Q: What does HSEsol give for CdHg4Se2Te3(100) (I-4m2, tetragonal) (4.5 Å slab)?
A: The ionization potential is 5.68 eV.

Task: estimate the DFT (r2SCAN) result for MoPtNi2 (I4/mmm, tetragonal).
Answer: lattice constant a 3.743 Å, lattice constant c 7.344 Å, density 13.18 g/cm³, mean distance to the nearest neighbour 2.622 Å and shortest distance between two atoms 2.622 Å

Task: estimate the PET-OMat-S (machine-learned potential) result for Mg2Rh (P-62m).
Answer: lowest optical phonon at the zone centre (negative if imaginary) 37.66 cm⁻¹

Q: What does PET-OMat-S (machine-learned potential) give for Pt3Pd7 (C2/m, monoclinic) (remark: without LO-TO splitting)?
A: The highest zone-center phonon frequency is 208 cm⁻¹.

Task: estimate the hybrid DFT (HSE06) result for a Cl_O center (6-fold site) in Ca4O3F2 (C2/m, monoclinic) (1 out of 9) (remark: doubtful: two programs disagree under PBEsol).
Answer: substitution energy 3.58 eV

Task: estimate the hybrid DFT (HSE06) result for the (010) surface of M-type GdTaO4 (C2/c) (5.5 Å film).
Answer: net magnetic moment 1.17 μB per atom

Q: What does HISS give for anhydrous magnesium sulfate(110) (I41/amd, tetragonal) (9.3 Å slab)?
A: The computed smallest direct gap is 8.188 eV.

Q: What does hybrid DFT (HSE06) give for RuRhNiAl3 (P4mm, tetragonal)?
A: The elastic constant C33 is 382.1 GPa, the elastic constant C44 is 111.0 GPa and the Poisson's ratio (Hill average) is 0.257.

Task: estimate the hybrid DFT (HSE06) result for Si2Ge (P43212, tetragonal).
Answer: computed band gap 1.65 eV

Q: What does DFT-PBEsol give for Ni3In(10-10) (P63/mmc, hexagonal) (4.6 Å slab)?
A: The surface energy is 1.54 J/m².

Q: What does DFT-PBEsol give for In2PSb(110) (Amm2, orthorhombic) (9.1 Å slab)?
A: The density of states within about 0.2 eV of the Fermi level is 0.289 states/eV per atom.

Q: What does CAM-B3LYP give for Mg3ZnIn4As4Se4 (R3m, rhombohedral) (remark: doubtful: it includes the strain energy of another functional's geometry)?
A: The energy of mixing from ZnInAsSe and MgInAsSe in the R3m structure is 1.824 meV/atom.

Q: What does DFT-PBEsol give for an Y_Ti center in tausonite (strontium titanium oxide) (1 out of 8)?
A: The substitution energy is 3.47 eV.

Q: What does hybrid DFT (HSE06) give for a Zr_V center in MgVO2 (I41/amd, tetragonal) (1 out of 8)?
A: The computed widest gap near the Fermi level is 1.089 eV, the computed gap between filled and empty levels is 1.089 eV, the net spin moment of the cell is 1 μB and the largest spin moment on one atom is 2.381 μB.

Task: estimate the r2SCAN+D3(BJ)-ATM result for a V_Zn⁰ center in ZnN6 (P1, triclinic) (28-atom supercell, Zn-rich conditions) (remark: doubtful: it includes the strain energy of another functional's geometry).
Answer: formation energy 4.98 eV

Q: What does DFT (LDA) give for CrNi5 (P4/mmm) (remark: doubtful)?
A: The net magnetic moment is 0.30 μB per atom.

Task: estimate the DFT-PBEsol result for a neutral Fe vacancy in Ba3NbFe2O9 (P-3m1) (30-atom cell) (remark: doubtful: the average over energy may be far from the value at the Fermi level itself, and can even change the other way).
Answer: density of states within about 0.4 eV of the Fermi level 0.182 states/eV per atom and spin polarisation near the Fermi level 5.93 %

Task: estimate the DFT-PBEsol result for a Nb_Zr center in Zr2V3W (R-3m, rhombohedral) (dopant: Nb, 25%).
Answer: density of states within about 0.4 eV of the Fermi level 1.281 states/eV per atom

Task: estimate the DFT-PBEsol result for Mg2TaN3 (C2/m) (remark: without LO-TO splitting).
Answer: highest zone-center phonon frequency 713 cm⁻¹

Q: What does r2SCAN+D3(BJ) give for a sheet of WSSe (Pnma) (3 layers)?
A: The electron affinity is 3.82 eV.

Q: What does DFT (LDA) give for LaPSe(110) (Pnma, orthorhombic) (10.3 Å slab)?
A: The ionization potential is 4.04 eV.

Task: estimate the DFT (LDA) result for a slab cut parallel to the (110) plane of dialuminum triselenide (ca. 7 Å thick).
Answer: computed band gap 2.17 eV

Task: estimate the DFT-PBEsol result for a Ta_Mo⁰ center in TaNb6MoC4 (P3m1, trigonal) (periodic cell with 48 atoms).
Answer: density of states within about 0.4 eV of the Fermi level 0.466 states/eV per atom

Task: estimate the hybrid DFT (HSE06) result for V substituting for Ir in IrO2 (P42/mnm) (1 in 8) (remark: doubtful: it includes the strain energy of another functional's geometry).
Answer: substitution energy -5.95 eV

Q: What does hybrid DFT (HSE06) give for Mg3RhGa2(010) (Immm, orthorhombic) (8.8 Å slab) (remark: doubtful: it includes the strain energy of another functional's geometry)?
A: The surface energy is 0.97 J/m².

Task: estimate the hybrid DFT (HSE06) result for the (11-20) surface of Sc2Au4ZnGa (R-3m) (4.6 Å film).
Answer: computed band gap 0.00 eV

Task: estimate the hybrid DFT (HSE06) result for a H_i⁰ center in Ca4Al3Si (Pmm2, orthorhombic) (32-atom host supercell, chemical potentials taken from the elemental phases) (remark: doubtful: it includes the strain energy of another functional's geometry).
Answer: formation energy -0.49 eV

Q: What does HISS give for the (11-20) surface of Sr6Pt2Au (P-31m) (11.1 Å film) (remark: doubtful: it includes the strain energy of another functional's geometry)?
A: The surface energy is 0.57 J/m².

Task: estimate the SevenNet-l3i5 (machine-learned potential) result for a V_Ag⁰ center in AgBGeO4 (I-4, tetragonal) (28-atom host supercell, chemical potentials taken from the elemental phases).
Answer: formation energy 0.30 eV

Q: What does r2SCAN+rVV10 give for Co6BSn2 (Fm-3m, cubic)?
A: The computed band gap is 0.00 eV.

Task: estimate the DFT-PBEsol result for MgCd2Te3 (Cc).
Answer: computed widest gap near the Fermi level 1.210 eV and computed gap between filled and empty levels 1.210 eV

Q: What does r2SCAN+D3(BJ) give for VTeSe4 (P-1, triclinic)?
A: The formation energy is -0.34 eV per atom.